First-principles data

At the MACE-MPA-0 (machine-learned potential) level, CdZn3O4 (space group R3m) shows a bulk modulus B0 of 113 GPa.
At the GFN1-xTB (tight binding) level, In4PN3 (space group P-43m) shows a bulk modulus B0 of 73 GPa.